crystal	method	dTS(ad–Cu), shortest, lowest-barrier hop [Å]	Δz from the clean surface's topmost atom, at the saddle point of the hop with the lowest activation energy [Å]	Bader charge at the transition state for the most favourable hop [e]	magnitude of the adatom's Hirshfeld spin moment at the transition state of the lowest-barrier hop [Bohr magnetons]
a single Sb adatom on Cu(111)	r²SCAN+rVV10	2.47	1.99	0.06	0.00